formula	space group	case	functional	remark	formation energy [eV]
Hf3Sn2Se5Te5	P1, triclinic	neutral missing Hf atom (site 3 of 3), 30-atom simulation cell, with respect to the elemental phases	rev-vdW-DF2	doubtful: it includes the strain energy of another functional's geometry	4.35